- triclinic Ge$_{3}$Se$_{5}$O in No. 1: SevenNet-0 (machine-learned potential) v$_{t}$ (polycrystal) 1.646 km/s, Debye characteristic temperature from elastic data 183.1 K
- trigonal B$_{3}$P$_{2}$N in No. 156: HISS v$_{t}$ (polycrystal) 7.271 km/s, Debye characteristic temperature from elastic data 1127 K
- Cs2ZnSn in Cmcm: HISS v$_{t}$ (polycrystal) 1.054 km/s, Debye characteristic temperature from elastic data 99.12 K
- orthorhombic ordered CaMg$_{0.5}$Cd$_{0.5}$O$_{2}$ in No. 65: SG4 v$_{t}$ (polycrystal) 4.059 km/s, Debye characteristic temperature from elastic data 578.9 K